Compound & Case & Method & Remark & Result \\
\hline
I-loss channel forming SnBrI⁻ in DEA to gaseous SnBrI2 & - & ωB97M-V//ωB97X-D3(BJ) & not checked against measurements & 0 K thermochemical limit for the reaction -0.96 eV \\
hydroxylated monoclinic ZrO2(001), with 7.5 bridging OH per nm² & reaction O-H* + HfCp(NMe2)3 → O-Hf(C5H5)(NMe2)2* + HNMe2 (first ligand exchange), 1.07 nm² cell & rev-vdW-DF2//r2SCAN+rVV10 & r2SCAN+rVV10 missed its lab check on barriers; crowded by its periodic images; includes a rearrangement after desorption & overall ΔE‡ including the desorption step (greatest rise from any state to any that follows it) 0.15 eV \\
WF6 on amorphous Si2N2O with NH2, OH and NH surface densities of 1.7, 3.4 and 3.4 nm⁻² & 0.85 intact molecules per nm² & ωB97M-V//r2SCAN+rVV10 & not checked against measurements; one small patch, and a learned potential made the glass; the surface is metastable, as it has a lower form; a bond of the surface opens & E_slab+ads − E_slab − E_ads,free -1.22 eV \\
Cu (111), bare & tetrakis(dimethylamido)hafnium adsorbed on a full inhibitor layer of diethyl sulfide (bound by Et2S → C4H9S* + ½ H2; 2.7 per nm²), less one molecule per cell,, 1.48 nm² surface unit cell & transition-state theory on optB88-vdW//r2SCAN+rVV10 & not checked against measurements; with estimated vibrations & Arrhenius E_des for intact molecular desorption at 250 °C 1.08 eV; log10(k_des/s⁻¹) for molecular desorption at 150 °C 6.2; log10(k_des/s⁻¹) for molecular desorption at 250 °C 8.7; log10(k_des/s⁻¹) for molecular desorption at 350 °C 10.4 \\
bare (110)-oriented molybdenum surface & Ru atom (bonded to 6 C, and to 4 Mo of the surface) of intact adsorbed Ru(EtCp)2, adsorbed at an areal density of 0.89/nm² & RPBE ΔSCF on r2SCAN+rVV10 geometries & its lab check passed, but had no case like this; partly dissociated, with a bond stretched by over 18%; its calibration, in a metal, may not carry over; less sure for a transition metal in a compound & Ru 3d5/2 core-level binding energy relative to E_F (calibrated against one experimental peak) 279.66 eV \\
gas-phase reaction Al(CH3CH(CH2)CH3)2(CH2CHCH2) → Al(CH3CH(CH2)CH3)(CH2CHCH2) + CH3CH(CH2)CH3 & - & r2SCAN+rVV10//PBE0-D3(BJ) & not checked against measurements & reaction enthalpy Δ_rH at T = 298 K 278.9 kJ mol⁻¹ \\
Pca2_1 HfO2 (001) slab in vacuum (6 cation layers) & polar axis [001], substitutions of 2 F for one O, 1 per side per 26 Å², surfaces named by the polarization before relaxation & PBEsol on r2SCAN+rVV10 geometries & not checked against measurements; the film left that phase as it relaxed, and what it became depends on the search; rough, as the bare film leaves this phase & surface reaction energy for HF on the bare film, per O swapped for 2 F with H2O eliminated (negative if downhill) -2.358 eV \\
gaseous IrBr⁺ & quartet, cation of: iridium monobromide & ωB97M-V//ωB97X-D3(BJ) & the doublet is spin-contaminated, so the true gap may differ much & electronic spin-state splitting E_doublet − E_quartet 0.53 eV \\